GeCrTe3, freestanding sheet, biaxially strained in plane by +4% / revPBE / magnetic moment: 0.60 μ_B/atom